First-principles data

amorphous InGaZnO4 of low density (4.75 g/cm³), O atom (bonded to 2 In and 1 Ga; 3.94 Å from the defect) at interstitial H (charge -1; as a hydroxyl; nearest metals Zn at 2.5 Å, In at 2.8 Å, Ga at 2.9 Å, In at 2.9 Å and Ga at 3.5 Å) by LAK on r²SCAN geometries (remark: such values missed their lab check; a learned potential made the glass; it may ionize in a larger cell; metals trap two of the electrons, and in HSE06 such forms are almost never as stable as charge +1; includes a lasting rearrangement of the glass) -> ¹⁷O quadrupole coupling constant (C_Q) 5.76 MHz